Computed values

calcium nitride bromide (R3m) by PBEsol (remark: without LO-TO splitting) => highest-frequency Γ mode without LO–TO splitting 418 cm⁻¹
Y2NiAuC (P4/mmm) by PBEsol => computed Eg 0.0 eV
SrSn2S3 (C2/m) by r2SCAN (remark: doubtful) => zero-frequency electronic refractive index (directional average) 3.574
Mo2SnN (P63/mmc) by PBEsol => electronic DOS in a window of about ±0.2 eV centered on the Fermi energy 0.704 states/eV per atom
Y2AgGa (Amm2) by MACE-MPA-0 (machine-learned potential) => G_VRH 18.24 GPa, E_VRH 49.09 GPa, Poisson's ratio (Hill) 0.346, aggregate compressional wave velocity VP 3.584 km/s, speed of sound (shear waves, polycrystal) 1.741 km/s, θD from the mean sound velocity 200.5 K
ordered Rb0.5K0.5AuC2 (I4/mmm) by r2SCAN => D_calc 4.711 g/cm3, mean distance to the closest neighbouring atom 1.904 Å, cell parameter a 6.202 Å, c-axis length 10.38 Å, mean separation ⟨d⟩ between potassium and its 8 closest neighbors 3.162 Å, mean separation ⟨d⟩ between rubidium and its 8 closest neighbors 3.162 Å
LaGd3Y4Bi4 (C2/m) by SevenNet-0 (machine-learned potential) => atomic volume 31 A^3/atom
SrPtH2 (R-3m), on the lattice of BaPtH2 by HSE06 => mean distance to the closest neighbouring atom 1.922 Å, average distance from the Sr site to its 6 nearest neighbors 2.732 Å
InGa5P3Sb3 (P3m1), on the lattice of InAl5P3Sb3 by MACE-MPA-0 (machine-learned potential) => min. optical phonon freq. at Γ (imag. as negative) 25.81 cm⁻¹
hexagonal delafossite ScCuO2, +2.25% shear strain between [0001] and [11-20] by r2SCAN (remark: without LO-TO splitting) => highest-frequency Γ mode without LO–TO splitting 749 cm⁻¹
SrMgScPt2 (I-4m2) by HSE06 => atomic volume 23 A^3/atom
TiWPtCu (Pmmm) by r2SCAN => electronic DOS in a window of about ±0.2 eV centered on the Fermi energy 0.694 states/eV per atom, Fermi velocity averaged over the Fermi surface 4.357 10⁵ m/s, free-carrier plasma energy averaged over all directions 5.816 eV, direction-averaged ρλ 8.541 10⁻¹⁶ Ω m²
Zn2PAt (I-42d) by PBEsol (remark: doubtful) => average electronic part of the relative permittivity 8.672, zero-frequency electronic refractive index (directional average) 2.945
CaAu2In (Fm-3m) by PET-OMAD-S (machine-learned potential) => G_VRH 19.90 GPa, E_VRH 54.75 GPa, C11 88.79 GPa, C12 65.86 GPa, C44 28.78 GPa, Poisson's ratio (Hill) 0.376
monoclinic aluminum orthoniobate (C2/m), +1% biaxial strain in the (001) plane by PBEsol (remark: without LO-TO splitting) => highest-frequency Γ mode without LO–TO splitting 919 cm⁻¹
TaNb2Cr2Mo (Cmmm), +1.2% biaxial strain in the (010) plane by PBEsol => atomic volume 15 A^3/atom